{"compound": "AlSb (aluminium antimonide)", "space_group": "#216", "system": "oxygen interstitial defect (O_i), charge state -2", "method": "PBEsol", "smallest eigenvalue of the on-site force-constant matrix of O [eV/Å²]": 4.0, "intermediate principal on-site spring constant k_mid of oxygen [eV/Å²]": 16.0, "on-site IFC of O (stiffest axis) [eV/Å²]": 16.0}
{"compound": "the reaction SiClCH2CHCH2* → SiCH2CHCH2* + Cl* on Si-terminated CoSi2(111)", "method": "r²SCAN+rVV10//rev-vdW-DF2", "remark": "not checked against measurements", "reaction energy with each species adsorbed separately [eV]": 0.08}
{"compound": "InGaZnO4 (indium gallium zinc oxide)", "space_group": "#10", "system": "lithium replacing zinc (LiZn), Ga and Zn ordered in rows, charge 0, spin 1/2, about C1 symmetry, nucleus: Ga with 5 O at 1.87 to 2.12 Å, 1.91 Å from the atom with the most spin", "method": "r²SCAN on HSE06 geometries", "remark": "the sign means little, as η is near 1", "⁶⁹Ga quadrupole coupling constant [MHz]": -11.0}
{"compound": "reaction Ti(CH3)Cl3* + SiH3* → Ti(CH3)Cl2* + SiH3Cl* on Si-terminated C49-TiSi2(021) (axes a < c < b)", "method": "harmonic transition-state theory on r²SCAN+rVV10//rev-vdW-DF2", "remark": "the same calculation in rev-vdW-DF2 missed its lab check on barriers; the barrier may be too low, as DFT didn't follow the whole path; DFT didn't follow the whole path", "log₁₀(k_1/s⁻¹), forward step, per site with θ = 1 for each adsorbed reactant, T = 200 °C": -1.8, "log₁₀(k_1/s⁻¹), forward step, per site with θ = 1 for each adsorbed reactant, T = 300 °C": 0.3, "log₁₀(k_1/s⁻¹), forward step, per site with θ = 1 for each adsorbed reactant, T = 400 °C": 1.9}
{"compound": "Fe-doped monoclinic HfO2 (P21/c) with Fe on 6.25% of cation sites and charge-compensating vacancies on 1.56% of O sites", "system": "stress-free, Hf30Fe2O63 SQS supercell, one configuration", "method": "r²SCAN+rVV10", "crystallographic density [g/cc]": 9.851, "effective phonon frequency of the polar modes [cm⁻¹]": 342}
{"compound": "B3 aluminium arsenide", "system": "ruthenium replacing aluminum (RuAl), charge state +1", "method": "r2SCAN", "interatomic separation r(Ru-As) for the 4 As atoms closest to Ru [Å]": 2.39, "Ru–As stretching force constant for the 4 nearest As neighbors [eV/Å²]": 8.8}
{"compound": "wurtzite AlN with La on 8.33% of the cation sites, with the dopants filling adjacent basal planes in turn", "system": "stress-free, Al44La4N48 cell", "method": "r²SCAN+rVV10", "remark": "this method missed its lab check", "k_t^2 [%]": 7.5}
{"compound": "gaseous PtCl4⁺", "system": "doublet, rearranged, cation of: platinum tetrachloride", "method": "ωB97X-D3(BJ)", "remark": "a ground state's spin is unsure", "shortest Pt–Cl distance [Å]": 2.131}
{"compound": "reaction Rh(PF3)* → Rh* + PF3* on Si-terminated MnP-type RhSi(011) (axes b < a < c)", "method": "optB88-vdW//rev-vdW-DF2", "remark": "the same calculation in rev-vdW-DF2 missed its lab check", "activation energy from the adsorbed reactant [eV]": 1.47}
{"compound": "the second intermediate in the aqueous cleavage of the B-N bond of B(NH2)(OH)-NHB(NH2)2 (a cluster model of boron nitride) by F⁻", "system": "3 further explicit waters, etchant at 1 mol/L, associative path; at this point: adduct", "method": "ωB97M-V/SMD//B3LYP-D4", "Wiberg bond order (WBO) of the boron–nitrogen bond to the leaving group": 0.60, "net atomic charge of the boron centre from intrinsic atomic orbitals [e]": 0.88, "q_IAO(leaving N) [e]": -0.75, "Wiberg bond index of the newly formed B–F bond": 0.68}
{"compound": "Al", "space_group": "Fm-3m", "system": "free-standing 0.95 nm diameter [111] nanowire, 31 atoms per repeat, 300 K, current along the wire", "method": "PBEsol on rescaled r²SCAN geometries", "remark": "not checked against measurements", "conductance in the ballistic limit (Fermi energy shifted by -0.2 eV) [G₀]": 6.94, "conductance in the ballistic limit (Fermi energy shifted by -0.1 eV) [G₀]": 7.09, "conductance in the ballistic limit (Fermi energy shifted by +0.1 eV) [G₀]": 10.5, "conductance in the ballistic limit (Fermi energy shifted by +0.2 eV) [G₀]": 8.40}
{"compound": "Mo (molybdenum)", "space_group": "#229", "system": "B–vacancy complex, B coordinated by 13 Mo", "method": "r2SCAN", "remark": "not checked against measurements", "vacancy trapping energy of interstitial boron neglecting zero-point energy (positive when trapping is favorable) [eV]": 2.67, "vacancy trapping energy of interstitial boron with zero-point correction (positive when trapping is favorable) [eV]": 2.76}